R-3m SrZrN2(10-14) on Fm-3m BaTe(100); r²SCAN+rVV10; interface separation energy: 0.559 J/m²; minimum interfacial distance: 2.96 Å; interface dipole potential: -0.765 eV
monoclinic Al<sub>2</sub>O<sub>3</sub> (100) deposited on CdTe (100); r²SCAN+rVV10; interface separation energy: 0.311 J/m²; minimum interfacial distance: 2.56 Å; interface dipole potential: -0.875 eV
BL HfNbS<sub>4</sub>; r²SCAN+rVV10 (remark: this method failed a lab check: work of separation); separation work: 0.325 J/m²
NiO (100) deposited on RbN<sub>3</sub> (112); r²SCAN+rVV10; interface separation energy: 0.629 J/m²; minimum interfacial distance: 2.12 Å; interface dipole potential: 1.57 eV
Fm-3m Rh(111) on R-3 MnTiO3(0001); r²SCAN+rVV10 (remark: this method failed a lab check: work of separation); interface separation energy: 1.46 J/m²
Co<sub>2</sub>FeGa (100) deposited on Sr<sub>2</sub>Nb<sub>5</sub>O<sub>9</sub> (001); r²SCAN+rVV10; interface separation energy: 3.35 J/m²; minimum interfacial distance: 1.96 Å; contact potential difference V<sub>CPD</sub>: 1.32 eV
Al-terminated 211 MAX-type Ti<sub>2</sub>AlN (0001)/Na (110) interface; r²SCAN+rVV10; work of interfacial separation per unit area: 0.870 J/m²; W<sub>adh</sub> (upper limit 2 × metal surface energy): 0.526 J/m²; contact angle θ: 0 degrees; equilibrium interfacial distance d<sub>0</sub>: 2.75 Å
SrS<sub>2</sub> (001) deposited on hexagonal CdS (10-10); r²SCAN+rVV10; interface separation energy: 0.512 J/m²; minimum interfacial distance: 2.61 Å; interface dipole potential: -0.257 eV
In (110) deposited on LaS (100), fit 2; r²SCAN+rVV10; interface separation energy: 1.15 J/m²; minimum interfacial distance: 3.38 Å; contact potential difference V<sub>CPD</sub>: 2.07 eV
Li<sub>2</sub>S (111) deposited on Ta<sub>3</sub>N<sub>5</sub> (001); r²SCAN+rVV10; interface separation energy: 1.29 J/m²; minimum interfacial distance: 1.97 Å; interface dipole potential: -1.24 eV
PtSn (10-10) deposited on rhombohedral InSe (0001); r²SCAN+rVV10 (remark: this method failed a lab check: work of separation); interface separation energy: 0.310 J/m²
P-3m1 CaI2(0001) on P63mc BeO(10-10); r²SCAN+rVV10; interface separation energy: 0.231 J/m²; minimum interfacial distance: 3.49 Å; interface dipole potential: -0.248 eV
BP (111)A deposited on MoSe<sub>2</sub> (0001), fit 2; r²SCAN+rVV10; interface separation energy: 0.648 J/m²; minimum interfacial distance: 2.15 Å; interface dipole potential: 0.000532 eV
hexagonal La (0001) deposited on Ru (0001); r²SCAN+rVV10; interface separation energy: 3.51 J/m²; minimum interfacial distance: 2.60 Å; contact potential difference V<sub>CPD</sub>: -1.75 eV
Sn (100) deposited on Ti<sub>2</sub>AlN (0001), fit 3; r²SCAN+rVV10; interface separation energy: 3.38 J/m²; minimum interfacial distance: 2.77 Å; contact potential difference V<sub>CPD</sub>: -0.803 eV
P-6m2 NbN(10-10) on Fm-3m MgSe(100); r²SCAN+rVV10 (remark: this method failed a lab check: work of separation); interface separation energy: 0.356 J/m²
P63/mmc Ti2AlC(0001) on Fm-3m PrH2(111); r²SCAN+rVV10; interface separation energy: 2.55 J/m²; minimum interfacial distance: 2.02 Å; contact potential difference V<sub>CPD</sub>: 1.88 eV
Pd<sub>3</sub>Te<sub>2</sub> (010) deposited on Ru (10-10); r²SCAN+rVV10; interface separation energy: 3.28 J/m²; minimum interfacial distance: 2.58 Å; contact potential difference V<sub>CPD</sub>: 0.0207 eV
LuNiSb (110) deposited on KPrS<sub>2</sub> (10-14); r²SCAN+rVV10; interface separation energy: 0.853 J/m²; minimum interfacial distance: 2.65 Å; interface dipole potential: 0.766 eV
Al (110) deposited on Sr<sub>2</sub>Ta<sub>2</sub>O<sub>7</sub> (010); r²SCAN+rVV10 (remark: this method failed a lab check: work of separation); interface separation energy: 1.36 J/m²
Fm-3m Ag(100) on Fm-3m Co2MnSn(100), fit 2; r²SCAN+rVV10; interface separation energy: 3.32 J/m²; minimum interfacial distance: 2.66 Å; contact potential difference V<sub>CPD</sub>: 0.0481 eV
SrAgP (10-12) deposited on LaYO<sub>3</sub> (100); r²SCAN+rVV10; interface separation energy: 1.34 J/m²; minimum interfacial distance: 2.35 Å; interface dipole potential: 0.0149 eV
P4/nmm ZrSiS(001) on Pnma TlF3(010); r²SCAN+rVV10 (remark: this method failed a lab check: work of separation); interface separation energy: 1.27 J/m²
ScPd<sub>3</sub> (100) deposited on c-BN (100); r²SCAN+rVV10 (remark: this method failed a lab check: work of separation); interface separation energy: 3.16 J/m²